Within TASK on r²SCAN+rVV10 geometries, a shorted capacitor of polar (Pca21) Hf0.5Zr0.5O2 (001) between W(110) electrodes (8 cation planes thick, ordered alloy, bcc W strained to fit the film, abrupt single-domain model, polarization counted from cubic fluorite, with 1/2 F added for each outermost cation at its top interface, at the bottom electrode) (remark: the same calculation in r2SCAN+rVV10 missed its lab check; includes any change in the interface's bonding) is found to have a ΔΦ_B for electrons (P away from electrode − P toward electrode) of -0.45 eV.

Gallium incorporated on the silicon sublattice next to titanium incorporated on the silicon sublattice in 4H-SiC (4H polytype, charge 0, spin 1/2, on the hexagonal site of Si and the quasi-cubic site of Si, about Cs symmetry, nucleus: C with 3 Si at 1.85 to 1.88 Å and 1 Ga at 2.02 Å, with the most spin, mean of 2 alike) was studied in DD-PBE0 on HSE06 geometries (remark: probably depends on the cell's size), where its ¹³C isotropic hyperfine parameter a_iso equals 11.2 MHz, its b(¹³C) (where A∥ = a + 2b) equals 15.4 MHz and its integrated spin magnetization in the atom's Voronoi volume equals 0.151 electrons.

Sn substituting for Ta in amorphous TaB2 (mean of the per-site values) was studied in PBEsol on r²SCAN geometries (remark: not checked against measurements; a learned potential made the glass; some hops end in hardly any well; only 2 sites gave a value; sites were chosen for an easy hop of the host's atom), where its hopping barrier to a neighbouring vacant Ta site equals 0.85 eV and its vacancy-hop activation energy relative to Ta self-diffusion (migration barrier difference minus binding energy) equals -2.27 eV.

Hf on Al's site next to interstitial N in wurtzite AlN (P63mc) (charge +1, spin 1/2, about C1 symmetry, nucleus: Hf with 6 N at 2.02 to 2.68 Å, part of the defect, 2.05 Å from the atom with the most spin) was studied in HSE06 (remark: the isotropic part lacks core polarization), where its smallest-magnitude principal value of the ¹⁷⁷Hf hyperfine tensor equals -12.9 MHz, its hafnium-177 hyperfine interaction tensor eigenvalue with the middle absolute value equals -17.5 MHz and its principal component of A(¹⁷⁷Hf) with the largest absolute value equals -17.8 MHz.

K solute in Ru2Al3 (I4/mmm, tetragonal) (chemical potentials bounded by the elemental phases or spontaneous vacancy formation, competing compounds not considered) was studied in PBEsol on r²SCAN geometries (remark: the same calculation in r2SCAN missed its lab check; this route is in doubt), where its equilibrium E_a for Al-vacancy-assisted diffusion from the ground-state site, Ru-rich equals 2.97 eV and its Al-rich equilibrium activation enthalpy of diffusion via V_Al, with its most stable site as the zero of energy equals 5.82 eV.

Within r²SCAN+rVV10, a substrate-free TiO2 film (tetragonal rutile, P42/mnm) with (110) orientation and 6 layers of cations (2×1 cell, bare faces, 2 neodymium in place of titanium and 1 oxygen vacancy per 38 Å² cell, dopants in the middle layers) (remark: not checked against measurements) is found to have a mean change on doping in the bond vectors of cation layer 1, counted from the surface, mean of both faces of 0.02 Å, a mean change on doping in the bond vectors of cation layer 2, counted from the surface, mean of both faces of 0.09 Å and a mean change on doping in the bond vectors of cation layer 3, counted from the surface, mean of both faces of 0.80 Å.

Within PBEsol on r²SCAN geometries, scandium incorporated on the gold sublattice in AuAl2 (Fm-3m, cubic) (remark: not checked against measurements) is found to have a Sc impurity formation energy, referenced to bulk Sc and bulk Au of 2.97 eV.

Hafnium incorporated on the zinc sublattice in ordered Mg0.25Zn0.75Se (P-43m, cubic) (ordered alloy) was studied in r²SCAN with HSE06 band edges (remark: such peaks were too low in GaN), where its free-to-bound emission peak (radiative hole capture, initial q = +1) equals 1.57 eV.

Within HSE06-D3(BJ)//r²SCAN+rVV10, the etch step (*O)3Si(OH) + HF(g) + NH3(g) → (*O)3SiF + H2O(g) + NH3(g) (HF replacing OH, with NH3 as the proton's relay) on hydroxylated α-quartz SiO2(10-10) with 7.6 vicinal silanols nm⁻² (A_cell = 1.31 nm²) (remark: r2SCAN+rVV10 missed its lab check on barriers; a higher saddle may lie on the way; a proton is already shared or passed in the adsorbed state; the saddle covers only a later part of the step) is found to have an activation energy E_a with respect to the adsorbed reactant state of 1.28 eV and an overall barrier height (greatest energy of any state above any preceding one, desorption steps included) of 1.78 eV.

Within optB88-vdW//rev-vdW-DF2, the reaction H2* → 2 H* on Ir(211) precovered with 2.2 (MeCp) per nm² (1.82 nm² cell) (remark: not checked against measurements; it may split as it lands) is found to have a ΔE_rxn (species adsorbed separately) of -1.07 eV.

Within HSE06 ΔSCF on r²SCAN+rVV10 geometries, a surface Ti atom (bonded to 5 O, and to O of the adsorbate; 0.6 Å below the adsorbate-free surface's top heavy atom) beside intact adsorbed AlMe2(OiPr) on clean anatase TiO2(101) (coverage 0.86 × 10¹⁴ cm⁻²) (remark: its lab check passed, but had no case like this; its calibration, in a metal, may not carry over; less sure, as electrons probably drifted into a level that the hole pulls down; less sure for a transition metal in a compound) is found to have a Ti 2p3/2 BE (vs. E_vac of the adsorbate-free surface, one-point calibration to experiment) of 463.69 eV.

Within r²SCAN, boron incorporated on the magnesium sublattice in B1 MgO (charge 0, C3v symmetry, atom: the defect's B, with 3 O and 3 Mg as neighbours) is found to have an Einstein frequency along the stiffest axis (all other atoms fixed) of 681 cm-1, an Einstein wavenumber along the intermediate principal axis (all other atoms fixed) of 642 cm-1 and a lowest vibrational wavenumber from the single-atom partial Hessian (all other atoms frozen) of 640 cm-1.

Within HSE06, an added O atom (bonded to 2 O at 1.43 to 1.44 Å with an angle of 104°; 5.4 Å into the amorphous HfO2 from the interface) at interstitial O (charge +2; 5.4 Å into the amorphous HfO2 from the interface) in a stack of HfO2 on SiO2 (both amorphous) (remark: one small model of the interface; includes a wider rearrangement of the stack) is found to have an IAO partial charge on O in the ground state of -0.01 e.

Within HSE06 (relaxed in HSE06), a substitutional H on an O site in amorphous indium germanium oxide (In/Ge = 5/1) (Fermi level at the CB minimum, reservoirs ½O2 and ½H2) (remark: a learned potential made the glass; not checked against measurements; some of its traps are shallow in r2SCAN, and may ionise in a larger cell) is found to have a standard deviation of the defect formation energy across sites (q = -1) of 0.71 eV.

Tantalum incorporated on the hafnium sublattice in ordered Hf0.5Zr0.5O2 (P21, monoclinic) (ordered alloy) was studied in r²SCAN, where its closest tantalum–oxygen distance, charge state -5 equals 2.01 Å and its off-center distance of the Ta dopant, charge state -5 equals 0.72 Å.

Within HSE06 ΔSCF on r²SCAN geometries, technetium incorporated on the gallium sublattice in wurtzite GaN (charge 0, atom: N with 3 Ga at 1.94 to 1.95 Å and 1 Tc at 2.00 Å, 2.0 Å from the defect) (remark: such values missed their lab check) is found to have a N 1s XPS chemical shift relative to the defect-free host of -0.08 eV.